Calculated properties

Task: estimate the r2SCAN+rVV10 result for a C atom (bonded to 3 H and Si, and to Mo of the surface; one of 2 alike) of intact adsorbed SiMe3(NHSiMe3) on bare Mo(110) (coverage 0.89 per nm²).
Answer: min. C-H bond distance 1.09 Å, distance from C to its farthest bonded H neighbor 1.12 Å, bond length d(C-Si) 1.87 Å, C–Mo bond length to the surface 2.69 Å and height h above the top non-H atom of the adsorbate-free slab 2.8 Å

Q: What does r2SCAN+rVV10 give for a C atom (bonded to 3 H and B; C-B 1.62 Å; one of 2 alike) of intact adsorbed BMe3 on am-Al2O3 with a surface OH concentration of 7.2 per nm² (coverage = 0.90/nm2) (remark: one small patch, and a learned potential made the glass; the surface is metastable, as it has a lower form)?
A: The min. C-H bond distance is 1.09 Å, the distance from C to its farthest bonded H neighbor is 1.10 Å and the height h above the top non-H atom of the adsorbate-free slab is 0.5 Å.

Task: estimate the r2SCAN+rVV10 result for a C atom (in C6H16HfN2; bonded to 3 H and N; one of 2 alike) of the adsorbed product of the step O-Hf(NEtMe)3* + H → O-Hf(NEtMe)2* + HNEtMe (earlier: Hf(NEtMe)4 binds at O-H and loses NEtMe as HNEtMe) on (101) surface of α-cristobalite SiO2 with a single-silanol density of 4.9 nm⁻² (coverage = 0.61/nm2) (remark: the product may have lower forms).
Answer: min. C-H bond distance 1.09 Å, distance from C to its farthest bonded H neighbor 1.10 Å, bond length d(C-N) 1.45 Å and height h above the top non-H atom of the adsorbate-free slab 4.0 Å

Q: What does r2SCAN+rVV10 give for a C atom (in C5H7O2; bonded to 3 H and C; one of 2 alike) of reacted acetylacetone (enol) (split into C5H7O2 (on Zr) and H (on O)) on bare, unpassivated (-111) surface of the monoclinic polymorph of ZrO2 (coverage = 0.75/nm2) (remark: other products may be lower)?
A: The min. C-H bond distance is 1.09 Å, the distance from C to its farthest bonded H neighbor is 1.10 Å, the d_C-C is 1.50 Å and the height h above the top non-H atom of the adsorbate-free slab is 2.3 Å.

Task: estimate the r2SCAN+rVV10 result for a C atom (bonded to 3 H and Si; one of 3 alike) of intact adsorbed SiHMe3 on TiN(100) (clean surface) (coverage = 0.86/nm2).
Answer: min. C-H bond distance 1.09 Å, distance from C to its farthest bonded H neighbor 1.10 Å, bond length d(C-Si) 1.87 Å and height h above the top non-H atom of the adsorbate-free slab 3.0 Å

Task: estimate the r2SCAN+rVV10 result for a C atom (bonded to 3 H and N; one of 6 alike) of intact adsorbed ZrCp(NMe2)3 on Ir(111) (clean surface) (coverage = 0.98/nm2) (remark: at best metastable, as a reacted form is lower).
Answer: min. C-H bond distance 1.09 Å, distance from C to its farthest bonded H neighbor 1.11 Å, bond length d(C-N) 1.47 Å and height h above the top non-H atom of the adsorbate-free slab 2.8 Å

Task: estimate the r2SCAN+rVV10 result for a C atom (in CH3; bonded to 3 H, and to 2 Ru of the surface) of the adsorbed product of the step AlMe3 → AlMe2* + Me* on Ru(0001) (clean surface) (coverage = 0.99/nm2) (remark: the product may have lower forms).
Answer: min. C-H bond distance 1.10 Å, distance from C to its farthest bonded H neighbor 1.16 Å, distance from C to the nearest surface Ru atom 2.18 Å, d_max(C–Ru_surf) 2.36 Å and height h above the top non-H atom of the adsorbate-free slab 1.9 Å

Task: estimate the r2SCAN+rVV10 result for a C atom (in CH3; bonded to 3 H, and to 2 Ru of the surface) of reacted AlMe2(OiPr) (split into C4H10AlO (on Al and Ru) and CH3 (on Ru)) on bare RuAl(110) (coverage 1.00 per nm²) (remark: other products may be lower).
Answer: min. C-H bond distance 1.09 Å, distance from C to its farthest bonded H neighbor 1.17 Å, distance from C to the nearest surface Ru atom 2.19 Å, d_max(C–Ru_surf) 2.40 Å and height h above the top non-H atom of the adsorbate-free slab 1.9 Å

Q: What does r2SCAN+rVV10 give for a C atom (in C6H18HfN3; bonded to 3 H and N; one of 6 alike) of the adsorbed product of the step O-H* + Hf(NMe2)4 → O-Hf(NMe2)3* + HNMe2 on MgO with a hydroxylated (111) face carrying bridging OH at an areal density of 13.1 nm⁻² (coverage = 1.09/nm2) (remark: the product may have lower forms)?
A: The min. C-H bond distance is 1.09 Å, the distance from C to its farthest bonded H neighbor is 1.11 Å, the bond length d(C-N) is 1.44 Å and the height h above the top non-H atom of the adsorbate-free slab is 2.8 Å.

Task: estimate the r2SCAN+rVV10 result for a C atom (bonded to 3 H and Si; one of 2 alike) of intact adsorbed SiMe2(NMe2)2 on am-InGaZnO4 with a surface OH concentration of 6.9 per nm² (coverage = 0.86/nm2) (remark: one small patch, and a learned potential made the glass; the surface is metastable, as it has a lower form; a bond of the surface opens).
Answer: min. C-H bond distance 1.09 Å, distance from C to its farthest bonded H neighbor 1.10 Å, bond length d(C-Si) 1.85 Å and height h above the top non-H atom of the adsorbate-free slab 2.8 Å

Q: What does r2SCAN+rVV10 give for a C atom (bonded to 3 H and N; one of 2 alike) of gaseous (3-dimethylaminopropyl)dimethylindium (InMe2(dmp)) (isolated gas-phase molecule)?
A: The min. C-H bond distance is 1.09 Å, the distance from C to its farthest bonded H neighbor is 1.10 Å and the bond length d(C-N) is 1.47 Å.

Task: estimate the r2SCAN+rVV10 result for a C atom (bonded to 3 H and N; the lower in binding energy of 2 such) of gaseous N,N'-dimethylacetamidine (HMe-amd) (isolated molecule).
Answer: min. C-H bond distance 1.09 Å, distance from C to its farthest bonded H neighbor 1.10 Å and bond length d(C-N) 1.45 Å

Task: estimate the r2SCAN+rVV10 result for a C atom (bonded to 3 H and Ga; one of 3 alike) of intact adsorbed GaMe3 on p(2×2) asymmetric-dimer reconstruction of clean Si(100) (coverage = 0.85/nm2) (remark: at best metastable, as a reacted form is lower).
Answer: min. C-H bond distance 1.09 Å, distance from C to its farthest bonded H neighbor 1.10 Å, bond length d(C-Ga) 1.99 Å and height h above the top non-H atom of the adsorbate-free slab 2.0 Å

Task: estimate the r2SCAN+rVV10 result for a C atom (in C8H24N4Ta; bonded to 3 H and N, and to W of the surface) of reacted Ta(NMe2)5 (split into C8H24N4Ta (on W) and C2H6N (on W)) on bare W(110) (coverage 0.88 per nm²) (remark: other products may be lower).
Answer: min. C-H bond distance 1.10 Å, distance from C to its farthest bonded H neighbor 1.13 Å, bond length d(C-N) 1.46 Å, C–W bond length to the surface 2.63 Å and height h above the top non-H atom of the adsorbate-free slab 2.5 Å

Q: What does r2SCAN+rVV10 give for a C atom (bonded to 2 H, C and Zn, and to Hf of the surface) of intact adsorbed ZnEt2 on surface-hydroxylated m-HfO2(-111) (2.3 OH_t and 2.3 OH_br per nm²) (coverage = 0.76/nm2)?
A: The min. C-H bond distance is 1.10 Å, the distance from C to its farthest bonded H neighbor is 1.11 Å, the d_C-C is 1.53 Å, the bond length d(C-Zn) is 2.07 Å, the C–Hf bond length to the surface is 2.61 Å and the height h above the top non-H atom of the adsorbate-free slab is 1.0 Å.

Q: What does r2SCAN+rVV10 give for a C atom (in C4H10Ga; bonded to 2 H, C and Ga, and to Ti of the surface) of reacted GaEt3 (split into C4H10Ga (on Si and Ti) and C2H5 (on Si and Ti)) on clean (001)-oriented C54 TiSi2 surface (coverage = 0.64/nm2) (remark: the thin slab distorts; the surface is metastable, as it has a lower form; other products may be lower)?
A: The min. C-H bond distance is 1.09 Å, the distance from C to its farthest bonded H neighbor is 1.11 Å, the d_C-C is 1.53 Å, the bond length d(C-Ga) is 2.02 Å, the C–Ti bond length to the surface is 2.74 Å and the height h above the top non-H atom of the adsorbate-free slab is 2.6 Å.